According to r²SCAN, Na5TcO6 (C2/m) has an electron effective mass m* of 2.10 m0.

At the r2SCAN+U level, Tl₂Ni₃F₈ (C2/m) shows an electron effective mass m* of 1.30 m0.

According to r2SCAN+rVV10, Fr₄RhO₄ (C2/m) has an electron effective mass m* of 4.60 m0.

According to r2SCAN+rVV10, Ba2Sr3CaTe6 (C2/m) has an electron effective mass m* of 0.37 m0.

According to r²SCAN, MgSnTeO6 (P321) has an electron effective mass m* of 0.35 m0.

According to r²SCAN, Eu(OH)Cl (P6₃mc) has an electron effective mass m* of 0.44 m0.

According to r2SCAN+U, SrNiTi(PO₄)₃ (R3) has an electron effective mass m* of 3.60 m0.

According to r²SCAN, RbTl(BF₄)₂ (R3̄m) has an electron effective mass m* of 0.91 m0.

According to r²SCAN, SrSn(PO4)2 (C2/c) has an electron effective mass m* of 0.68 m0.

At the r²SCAN level, ErMoB₄ (Pbam) shows an electron effective mass m* of 0.54 m0.

At the r2SCAN+U level, Ba₂LaFeO₆ (Fm3̄m) shows an electron effective mass m* of 1.20 m0.

According to r²SCAN, kesterite Cu₂ZnGeSe₄ has an electron effective mass m* of 0.08 m0.

According to r²SCAN, Y₃CuSnS₇ (P6₃) has an electron effective mass m* of 0.78 m0.

At the r2SCAN+U level, MnSO₄ (Pnma) shows an electron effective mass m* of 0.61 m0.

At the r²SCAN level, Ho4TiO4Se4 (C2/m) shows an electron effective mass m* of 0.55 m0.

According to r2SCAN+rVV10, Cs₂NaTlBr₆ (Fm3̄m) has an electron effective mass m* of 0.32 m0.

According to r²SCAN, CsTcF8 (P4/nmm) has an electron effective mass m* of 12.00 m0.

At the r²SCAN level, PbAsO₂Cl (P2₁2₁2₁) shows an electron effective mass m* of 1.60 m0.

According to r²SCAN, LiCuMg₂O₄ (C2/c) has an electron effective mass m* of 0.85 m0.

According to r2SCAN+U, La₂Mn₃Sb₃O₁₄ (C2/m) has an electron effective mass m* of 2.20 m0.

At the r2SCAN+rVV10 level, C₂H₂Cl₂N₂PbS₂ (P2₁2₁2₁) shows an electron effective mass m* of 5.80 m0.

According to r2SCAN+rVV10, Ba₈Sb₅Cl (I4̄) has an electron effective mass m* of 0.59 m0.

At the r2SCAN+rVV10 level, Na2AcNpCl8 (P2/m) shows an electron effective mass m* of 13.00 m0.

According to r2SCAN+rVV10, NaCa₂LaSe₄ (P2/m) has an electron effective mass m* of 0.50 m0.

According to r²SCAN, SrGa2(P2O7)2 (P-1) has an electron effective mass m* of 0.51 m0.

At the r²SCAN level, BaTiO3 (C2/c) shows an electron effective mass m* of 15.00 m0. As measured, BaTiO3 (phase not stated) has an electron mass of 10 m_e (smallest effective mass, slightly oxygen-deficient).

According to r²SCAN, La₆Al₂GeS₁₄ (P3) has an electron effective mass m* of 2.50 m0.

According to r²SCAN, Li3Sm2DySe6 (C2/m) has an electron effective mass m* of 0.44 m0.

According to r²SCAN, Na₂Gd₂Ti₃O₁₀ (I4/mmm) has an electron effective mass m* of 0.71 m0.

According to r²SCAN, SrCa2FeH8 (P-3m1) has an electron effective mass m* of 1.30 m0.

According to r²SCAN, CmWN₃ (Ama2) has an electron effective mass m* of 0.73 m0.

At the r2SCAN+rVV10 level, Ca[B(OH)4]2·2H2O (P2/c) shows an electron effective mass m* of 0.56 m0.